With r2SCANh, we obtain for SrBe(CN2)2 in Ccce a calculated band gap of 4.86 eV.

Calculations on GdTa7O19 in P-6c2 with r²SCAN yield a calculated band gap of 3.74 eV.

With r2SCAN+rVV10, we obtain for Mg4(NO3)(OH)5F2 in P1 a calculated band gap of 3.80 eV.

Calculations on Cr3O5 (chromium oxide) in P-1 with r2SCAN+U yield a calculated band gap of 1.66 eV.